{"formula": "La6Ir2TeSe3", "sg": "C2/m", "xc": "r²SCAN+rVV10", "formation energy [eV/atom]": -1.69}
{"formula": "Hf2Rh3Ga", "sg": "P-3m1", "xc": "DFT-r2SCAN", "formation energy [eV/atom]": -0.90}
{"formula": "Na2NpTaN4", "sg": "P2/m", "xc": "DFT-r2SCAN", "formation energy [eV/atom]": -1.10}
{"formula": "RhPdCuAl", "sg": "F-43m", "xc": "DFT-r2SCAN", "formation energy [eV/atom]": -0.64}
{"formula": "Tl6In3Br14", "sg": "P3", "xc": "r²SCAN+rVV10", "formation energy [eV/atom]": -0.94}
{"formula": "C12H16O3", "sg": "P-1", "xc": "r²SCAN+rVV10", "formation energy [eV/atom]": -0.28}
{"formula": "C14H18Cl2CrN2", "sg": "P-1", "xc": "r²SCAN+rVV10", "formation energy [eV/atom]": -0.21}
{"formula": "Y2Nb2GeSi", "sg": "P4mm", "xc": "DFT-r2SCAN", "formation energy [eV/atom]": -0.74}
{"formula": "Zr2SiAsS2", "sg": "P-4m2", "xc": "DFT-r2SCAN", "formation energy [eV/atom]": -1.32}
{"formula": "Sr2Mn2CmO7", "sg": "I4/mmm", "xc": "r²SCAN+U", "formation energy [eV/atom]": -2.79}
{"formula": "Ba2CoNi4Ge4", "sg": "C2/m", "xc": "DFT-r2SCAN", "formation energy [eV/atom]": -0.43}
{"formula": "C10H12N4O5S", "sg": "P1", "xc": "r²SCAN+rVV10", "formation energy [eV/atom]": -0.38}
{"formula": "Ba6Ag2AuI3", "sg": "C2/m", "xc": "r²SCAN+rVV10", "formation energy [eV/atom]": -1.00}
{"formula": "barium bismuth oxide (BaBiO3)", "sg": "R3", "xc": "DFT-r2SCAN", "formation energy [eV/atom]": -1.90}
{"formula": "C8H16Cl6O5Re2", "sg": "P-1", "xc": "r²SCAN+rVV10", "formation energy [eV/atom]": -0.56}
{"formula": "SrC8", "sg": "Fddd", "xc": "DFT-r2SCAN", "formation energy [eV/atom]": -0.06}
{"formula": "SrCdTl2", "sg": "Fm-3m", "xc": "DFT-r2SCAN", "formation energy [eV/atom]": -0.28}
{"formula": "Nb3Ni4Ge4", "sg": "Immm", "xc": "DFT-r2SCAN", "formation energy [eV/atom]": -0.40}
{"formula": "K4NaCe3S8", "sg": "R-3m", "xc": "r²SCAN+rVV10", "formation energy [eV/atom]": -1.90}
{"formula": "Zn4Al", "sg": "I4/m", "xc": "DFT-r2SCAN", "formation energy [eV/atom]": 0.04}
{"formula": "Mg2Pd3Sn", "sg": "R-3m", "xc": "DFT-r2SCAN", "formation energy [eV/atom]": -0.55}
{"formula": "NaYZn(SO4)3", "sg": "R3c", "xc": "DFT-r2SCAN", "formation energy [eV/atom]": -1.99}
{"formula": "Cs2Cu2US4", "sg": "C2/m", "xc": "r²SCAN+rVV10", "formation energy [eV/atom]": -1.31}
{"formula": "Na2CeCu2S4", "sg": "C2/m", "xc": "DFT-r2SCAN", "formation energy [eV/atom]": -1.29}
{"formula": "RbNaAgP", "sg": "P21/m", "xc": "r²SCAN+rVV10", "formation energy [eV/atom]": -0.38}
{"formula": "MnFe2Rh3", "sg": "P4/mmm", "xc": "DFT-r2SCAN", "formation energy [eV/atom]": -0.33}
{"formula": "RbMnP3O9", "sg": "R3", "xc": "r²SCAN+U", "formation energy [eV/atom]": -2.48}
{"formula": "In8Sn2Bi", "sg": "C2/m", "xc": "DFT-r2SCAN", "formation energy [eV/atom]": 0.07}
{"formula": "CaPd2Ga3", "sg": "P6/mmm", "xc": "DFT-r2SCAN", "formation energy [eV/atom]": -0.68}
{"formula": "Ti5Mn4In", "sg": "P4/mmm", "xc": "DFT-r2SCAN", "formation energy [eV/atom]": -0.15}
{"formula": "Tl2Ni(SeO3)2", "sg": "C2/m", "xc": "r²SCAN+U+rVV10", "formation energy [eV/atom]": -0.90}
{"formula": "Hf3Ni", "sg": "Pm-3n", "xc": "DFT-r2SCAN", "formation energy [eV/atom]": 0.00}